Calculated properties

Q: What does r²SCAN give for CaSrTi2O6 (space group P4mm)?
A: The hole effective mass (harmonic mean over directions) is 1.362 m_e.

Q: What does LDA give for ordered Sn0.5Ge0.5O2 (space group Cmmm, #65) (same cell size and shape as TiGeO4)?
A: The calculated bandgap energy is 1.96 eV.

Task: estimate the revPBE result for Zn2SeTe (space group P3m1).
Answer: mean atomic volume 27.2 A^3/atom

Task: estimate the PBE+D3(BJ) result for ReS8TaW2 (space group P-6m2, #187) (-1% [11-20] uniaxial strain).
Answer: mean atomic volume 17.6 A^3/atom

Task: estimate the MACE-MPA-0 (machine-learned potential) result for AlO6TiY2 (space group P4/mmm, #123).
Answer: mean atomic volume 11.1 A^3/atom

Task: estimate the GGA-PBEsol result for C2MoTa (space group R-3m, #166) (at p = 9 GPa).
Answer: mean density of states in a window of roughly ±0.2 eV centred on EF 0.435 states/eV per atom and average Fermi velocity 5.911 10⁵ m/s

Task: estimate the r²SCAN result for Li8TaO6 (space group R-3) (remark: doubtful: it includes the strain energy of another functional's geometry).
Answer: formation energy per atom -2.19 eV atom⁻¹

Q: What does LDA give for GeSi2 (space group Imm2, #44) (at p = 0.5 GPa)?
A: The calculated bandgap energy is 0.47 eV.

Q: What does LDA give for AlMn (space group Pm-3m, #221)?
A: The density of states at the Fermi level is 1.124 states/eV per atom, the average Fermi velocity is 2.692 10⁵ m/s, the spin polarization around the Fermi energy is -82.95 % and the largest local magnetic moment (spin contribution) is 1.679 μB.
Experiment gives AlMn (τ, P4/mmm) an ordered moment of 1.94 μB (for Mn).

Task: estimate the GGA-PBE result for ordered ZnSn0.5Si0.25Ge0.25N2 (space group P1, #1) (biaxially strained by -3% in the (001) plane).
Answer: mean atomic volume 12.0 A^3/atom

Task: estimate the PET-OMat-S (machine-learned potential) result for CuMg4P3 (space group P-6m2, #187) (at p = 1 GPa).
Answer: mean atomic volume 18.7 A^3/atom

Task: estimate the LDA result for Fe2Pt3PdNi2 (space group Pmm2) (-1.6% uniaxial strain along [001]).
Answer: mean density of states in a window of roughly ±0.2 eV centred on EF 0.971 states/eV per atom, spin polarization around the Fermi energy -53.16 % and largest local magnetic moment (spin contribution) 3.122 μB